First-principles data

Task: estimate the HSE06 on r2SCAN geometries result for a Ga atom (with a share of the trapped electrons; neighbours O at 1.91, 1.93 and 1.94 Å; nearest metal Ga at 2.65 Å; 1.49 Å from the defect) at an O vacancy (charge 0; the missing O was bonded to 2 Ga and 1 Zn; nearest metals Ga at 1.4 Å, Ga at 1.5 Å, Zn at 2.1 Å, Zn at 3.1 Å and Ga at 3.1 Å) in non-crystalline Ga-Zn oxide of metal composition Ga:Zn = 2:1 (remark: such values missed their lab check; a learned potential made the glass).
Answer: quadrupole coupling C_Q of ⁷¹Ga 25.2 MHz and field-gradient asymmetry η 0.49

Q: What does LAK on r2SCAN geometries give for a Ga atom (bonded to 5 O; 3.66 Å from the defect) at an O vacancy (charge 0; the missing O was bonded to 3 Ga and 1 Zn; nearest metals Ga at 1.4 Å, Ga at 1.8 Å, Ga at 2.4 Å, Zn at 2.5 Å and Ga at 3.7 Å) in amorphous InGaZnO_x (In/Ga/Zn molar ratio 1/4/1) (remark: such values missed their lab check; a learned potential made the glass)?
A: The quadrupole coupling C_Q of ⁷¹Ga is 15.9 MHz.

Task: estimate the DFT (r2SCAN) result for a Ga atom (bonded to 4 O; 2.31 Å from the defect) at interstitial H (charge -1; as a hydroxyl; nearest metals Ga at 2.3 Å, Ga at 2.6 Å, In at 2.7 Å, Ga at 2.8 Å and Ga at 3.1 Å) in non-crystalline In-Ga oxide of metal composition In:Ga = 1:5 (remark: such values missed their lab check; a learned potential made the glass; metals trap two of the electrons, and in HSE06 such forms are almost never as stable as charge +1).
Answer: quadrupole coupling C_Q of ⁷¹Ga 16.6 MHz and field-gradient asymmetry η 0.12

Q: What does HSE06 on r2SCAN geometries give for a Ga atom (bonded to 4 O; 3.75 Å from the defect) at an O vacancy holding two H (charge 0; as two H on metals; the missing O was bonded to 3 Ga; nearest metals Ga at 1.8 Å, Ga at 2.1 Å, Ga at 2.2 Å, Ga at 3.1 Å and Zn at 3.4 Å) in non-crystalline Ga-Zn oxide of metal composition Ga:Zn = 5:1 (remark: such values missed their lab check; a learned potential made the glass)?
A: The quadrupole coupling C_Q of ⁷¹Ga is -17.0 MHz.

Q: What does DFT (r2SCAN) give for a Ga atom (bonded to 4 O; 3.44 Å from the defect) at interstitial H (charge -1; as H on metal; nearest metals Ga at 1.6 Å, Ga at 1.8 Å, Ga at 3.3 Å, Ga at 3.3 Å and Ga at 3.4 Å) in amorphous Ga2O3 (remark: such values missed their lab check; a learned potential made the glass; usually not the lowest form at this charge)?
A: The quadrupole coupling C_Q of ⁷¹Ga is -13.4 MHz and the field-gradient asymmetry η is 0.32.

Task: estimate the HSE06 on r2SCAN geometries result for a Ga atom (bonded to 5 O; 3.06 Å from the defect) at interstitial H (charge -1; as a hydroxyl; nearest metals Ga at 2.4 Å, Ga at 2.4 Å, Ga at 2.5 Å, In at 2.6 Å and Ga at 3.1 Å) in non-crystalline In-Ga oxide of metal composition In:Ga = 1:2 (remark: such values missed their lab check; a learned potential made the glass; metals trap two of the electrons, and in HSE06 such forms are almost never as stable as charge +1; includes a lasting rearrangement of the glass).
Answer: quadrupole coupling C_Q of ⁷¹Ga 8.4 MHz

Q: What does HSE06 on r2SCAN geometries give for a Ga atom (bonded to 4 O; 3.42 Å from the defect) at an O vacancy (charge +2; the missing O was bonded to 1 In, 1 Ga and 2 Zn; nearest metals Ga at 2.2 Å, Zn at 2.2 Å, Zn at 2.3 Å, In at 2.5 Å and Zn at 2.9 Å) in amorphous InGaZnO_x (In/Ga/Zn molar ratio 1/3/6) (remark: such values missed their lab check; a learned potential made the glass)?
A: The quadrupole coupling C_Q of ⁷¹Ga is 10.6 MHz.

Task: estimate the LAK on r2SCAN geometries result for a Ga atom (bonded to 4 O; 3.61 Å from the defect) at interstitial H (charge +1; as a hydroxyl; nearest metals Ga at 2.3 Å, Zn at 2.4 Å, Zn at 2.5 Å, Zn at 2.7 Å and Ga at 2.9 Å) in amorphous InGaZnO_x (In/Ga/Zn molar ratio 1/3/2) (remark: such values missed their lab check; a learned potential made the glass; includes a lasting rearrangement of the glass).
Answer: quadrupole coupling C_Q of ⁷¹Ga -6.2 MHz

Task: estimate the DFT (r2SCAN) result for a Ga atom (bonded to 5 O at 1.85 to 2.18 Å) in amorphous In-Ga oxide (In:Ga = 2:1) (defect-free, quenched sample 5) (remark: such values missed their lab check; a learned potential made the glass).
Answer: quadrupole coupling C_Q of ⁷¹Ga 19.6 MHz and field-gradient asymmetry η 0.13

Q: What does HSE06 on r2SCAN geometries give for a Ga atom (bonded to 4 O; 2.88 Å from the defect) at interstitial H (charge -1; as a hydroxyl; nearest metals In at 2.4 Å, In at 2.6 Å, Zn at 2.6 Å, Zn at 2.8 Å and Ga at 2.9 Å) in amorphous InGaZnO4 (cooled at 270 K/ps) (remark: such values missed their lab check; a learned potential made the glass; it may ionize in a larger cell; metals trap two of the electrons, and in HSE06 such forms are almost never as stable as charge +1; includes a lasting rearrangement of the glass)?
A: The quadrupole coupling C_Q of ⁷¹Ga is 17.1 MHz.

Task: estimate the HSE06 on r2SCAN geometries result for a Ga atom (bonded to 4 O; 3.17 Å from the defect) at interstitial H (charge +1; as a hydroxyl; nearest metals Ga at 2.4 Å, Zn at 2.6 Å, Zn at 2.9 Å, Ga at 3.2 Å and Zn at 3.2 Å) in non-crystalline Ga-Zn oxide of metal composition Ga:Zn = 1:1 (remark: such values missed their lab check; a learned potential made the glass; includes a lasting rearrangement of the glass).
Answer: quadrupole coupling C_Q of ⁷¹Ga -15.2 MHz

Q: What does DFT (r2SCAN) give for a Ga atom (bonded to 4 O at 1.82 to 1.90 Å) in amorphous InGaZnO_x (In/Ga/Zn molar ratio 1/1/2) (undefected host, quenched structure no. 8) (remark: such values missed their lab check; a learned potential made the glass)?
A: The quadrupole coupling C_Q of ⁷¹Ga is 10.5 MHz and the field-gradient asymmetry η is 0.68.